Compound	Symmetry	System	Method	Remark	Result
hydroxylated monoclinic HfO₂(001) (bridging OH density 7.6 nm⁻²)	-	band of the antisymmetric Hf-O stretch of O bonded to three Hf (mixed with the bend of OH bonded to three Hf; skeletal bend at Hf bonded to six O; the highest in wavenumber of 3 such; one mode per cell) at the reacting site after the step O-H* + HfCl4 → O-HfCl3* + HCl, 1.1 nm² supercell	rev-vdW-DF2	the product may have lower forms	d_avg of the bonds involved in the stretching mode 2.108 angstrom
pristine Cu(100)	-	Cl atom (bonded to 4 Cu of the surface) of reacted MoO2Cl2 (split into ClMoO2 (on Cu) and Cl (on Cu)), adsorbed at an areal density of 0.99/nm²	RPBE ΔSCF on r²SCAN+rVV10 geometries	its lab check passed, but had no case like this; other products may be lower	Cl 2p3/2 BE (vs. E_F, one-point calibration to experiment) 198.76 eV
a 4-atom In cluster on monolayer h-BN	-	unreacted with the surface	HSE06+D3(BJ)//r²SCAN+rVV10	the same calculation in r2SCAN+rVV10 missed its lab check	energy of the heaped or upright form less the flat-lying form 0.51 eV
diamond cubic Si	Fd-3m	Zn on Si's site next to a vacancy of Si, charge -2, spin 1, about C3v symmetry, nucleus: Si with 3 Si at 2.33 to 2.36 Å and 1 Zn at 2.38 Å, 4.33 Å from the atom with the most spin, mean of 3 alike	DD-PBE0 on HSE06 geometries	-	∫(ρ↑ − ρ↓) dV over the atom's Voronoi cell 0.033 electrons
amorphous In-Ga-Zn-O (In:Ga:Zn = 1:3:2)	-	O atom (bonded to 1 In, 2 Ga and 1 Zn; 3.96 Å from the defect) at an O vacancy holding one H (charge +1; as H on metal; the missing O was bonded to 1 Ga and 3 Zn; nearest metals Ga at 1.7 Å, Zn at 2.1 Å, Zn at 2.1 Å, Zn at 2.3 Å and Ga at 3.0 Å)	r2SCAN	not checked against measurements; a learned potential made the glass; without the cell's charged background, about 0.2 eV higher per unit of positive charge; with the core hole its sign may differ	ΔE_B(O 1s, initial state) with respect to the pristine-film O average 0.32 eV; O 1s BE shift (initial state only, same atom, defective minus pristine) 0.32 eV
YAG (YAG)	No. 230	Moᵢ	r2SCAN	-	Q_Bader(Mo), q = 0 0.99 e
IGZO	No. 10	V_In–Hᵢ, ordered Ga/Zn rows, defect charge -2, site: In, nearest neighbors: 6 × O at 2.15–2.21 Å	r2SCAN	such values missed their lab check	initial-state chemical shift of the oxygen 1s binding energy for one atom 1.5 Å from the centre of the defect, referenced to the perfect lattice 0.41 eV; initial-state O 1s core-level binding energy shift relative to the pristine crystal, averaged over 2 atoms at 2.5 Å from the defect center (lower value of 2 inequivalent site types at that distance) -1.40 eV; initial-state O 1s core-level binding energy shift relative to the pristine crystal, averaged over 2 atoms at 2.5 Å from the defect center (higher value of 2 inequivalent site types at that distance) -1.31 eV; initial-state O 1s BE shift vs. pristine bulk (one atom at 3.0 Å from the defect center, lower-valued of 2 distinct environments there) -1.71 eV; O 1s BE shift vs. defect-free bulk in the initial-state approximation (single atom 3.0 Å from the defect centre, higher-valued of 2 environments at this distance) -0.51 eV; initial-state chemical shift of the oxygen 1s binding energy for one atom 3.7 Å from the centre of the defect, referenced to the perfect lattice -0.57 eV
wet-etch step in which aqueous HF₂⁻ and NH₄⁺ together break the Ti-O bond of the TiO₂ model Ti(OH)₃-OTi(OH)₃	-	3 more waters included explicitly, 1 mol dm⁻³ etchant with its components already associated, metal first takes up the new ligand	LC-ωPBE-D3(BJ)/SMD//B3LYP-D4	this method missed its lab check; includes the metal's uptake of water; the metal may hold too few waters; forms with a further bridge, which can be much lower, were left out	free energy of the pre-reaction complex with respect to the isolated reactants at 25 °C 12.6 kJ mol⁻¹; Gibbs free energy change at 25 °C from the separated reactants to transition state 1 (Ti-F bond-forming step) 24.8 kJ mol⁻¹; free-energy difference at 25 °C (first intermediate, with the bond intact and a non-water entering group attached to the metal, minus separated reactants) -18.4 kJ mol⁻¹; ΔG of TS2 vs. separated reactants (Ti–F formation, 25 °C) -4.3 kJ mol⁻¹; Gibbs free energy change at 25 °C from the separated reactants to the second intermediate, with the bond intact and a new non-water ligand on the metal center -56.1 kJ mol⁻¹; TS3 free energy vs. free reactants (Ti-O bond rupture, 25 °C) -1.7 kJ mol⁻¹
β-gallium oxide	No. 12	Be_Ga, tetrahedrally coordinated Ga site, charge state -1	r2SCAN	-	Be–O distance to the 2 nearest O neighbors 1.65 angstrom; Be–O bond-stretching force constant (2 nearest O neighbours) 4.3 eV/Å²; interatomic distance r(Be–O) to the 3rd closest O atom 1.68 angstrom; spring constant for stretching between beryllium and the 3rd closest oxygen atom 3.0 eV/Å²; Be–O distance (4th nearest O atom) 1.84 angstrom; Be–O stretching force constant for the 4th nearest O atom -1.5 eV/Å²
SiC	P63mc	Bi on Si's site at the triple Shockley stacking fault (5,3) on (0001), 4H polytype, Zhdanov numbers counted towards the Si face, charge +1, relative to its hexagonal site in the bulk on the polar fault's lower-energy side	PBEsol on rescaled r²SCAN geometries (VASP)	not checked against measurements; uncertain by about 0.01 eV from the potential step across the fault	E_site (cubic stacking, 0.9 Å from the fault midplane toward the anion face) 0.199 eV; E_seg (hexagonal stacking, 1.6 Å from the fault midplane toward the cation face) 0.189 eV; E_site (cubic stacking, 3.5 Å from the fault midplane toward the anion face) 0.125 eV
amorphous In-Ga oxide (In:Ga = 2:1)	-	O atom (bonded to 2 In and 1 Ga; 3.58 Å from the defect) at interstitial H (charge -1; as a hydroxyl; nearest metals Ga at 2.4 Å, In at 2.4 Å, Ga at 2.4 Å, In at 2.7 Å and Ga at 2.7 Å)	LAK on r²SCAN geometries	such values missed their lab check; a learned potential made the glass; the structure isn't a minimum in HSE06; metals trap two of the electrons, and in HSE06 such forms are almost never as stable as charge +1	¹⁷O quadrupolar coupling constant C_Q 4.07 MHz
low quartz (silica)	-	V_Si–Hᵢ, charge -3, atom: O with 1 H at 1.06 Å and 1 Si at 1.58 Å, 1.1 Å from the defect	r²SCAN ΔSCF	such values missed their lab check	screening contribution to the O 1s binding-energy shift with respect to the pristine crystal -0.10 eV